First-principles data

We ran r²SCAN on Ti4Zn3 (#191) and found that its magnetisation is 0.11 T and its spin polarisation at Fermi level is -10 %. We ran r²SCAN on Zr4MnFe3 (#123) and found that its magnetisation is 0.42 T and its spin polarisation at Fermi level is -36 %. When K4LiPa3Se8 (#166) is calculated with r2SCAN+rVV10, the magnetisation is 0.10 T and the spin polarisation at Fermi level is 100 %. We ran r2SCAN+U+rVV10 on low-temperature chromium(III) iodide and found that its magnetisation is 0.25 T. When CrI3 (R-3) is measured, the saturation magnetisation is 0.269 T (BiI3 type). We ran r²SCAN on LiGdW2O8 (P-1) and found that its magnetisation is 0.54 T. When AgMnO3 (Cmmm) is calculated with r2SCAN+U, the magnetisation is 0.49 T and the spin polarisation at Fermi level is -22 %. When Tl2U3SbO12 (C2/m) is calculated with r2SCAN+U, the magnetisation is 0.035 T. When Ba3InGa (#12) is calculated with r²SCAN, the magnetisation is 0.009 T and the spin polarisation at Fermi level is -28 %.